Computed values

PET-MAD-S 1.6 (machine-learned potential) run on AlIn₂Ga₃P₆ (space group Cm) finished: bulk modulus = 73 GPa
PET-MAD-S 1.6 (machine-learned potential) run on In₄AlGaAs₃Sb₃ (space group Cm) finished: bulk modulus = 50 GPa
PET-OMAD-S (machine-learned potential) run on MoW₂O₉ (space group Cmmm) finished: bulk modulus = 173 GPa
Stillinger-Weber (force field) run on Hg3Zn3Te4Se2 (space group Cm) finished: bulk modulus = 54 GPa